Computed values

rev-vdW-DF2 predicts that the band of the bend of OH bonded to Hf and Si (one mode per cell) at the reacting site before the step O-HfCl3* + H2Se → O-HfCl2(SeH)* + HCl (earlier: HfCl4 binds at O-H and loses Cl as HCl) on α-cristobalite SiO2(101) with 4.9 single silanols per nm² (1.6 nm² cell) (remark: such values missed their lab check in r2SCAN+rVV10) has a harmonic wavenumber of 1118 cm-1.